compound; theory; remark; log10(k1/s⁻¹), forward step, T = 200 °C; log10(k1/s⁻¹), forward step, T = 300 °C; log10(k1/s⁻¹), forward step, T = 400 °C; log10 of the backward rate constant in site⁻¹ s⁻¹ at 300 °C and unit coverages
dissociation step *CCH2CH2CCCHCHC → *CCH2CH2C + *CCHCHC on the (0001) facet of Ru; harmonic transition-state theory on r2SCAN+rVV10//rev-vdW-DF2; the same calculation in rev-vdW-DF2 missed its lab check on barriers; 5.6; 6.9; 7.9; 1.9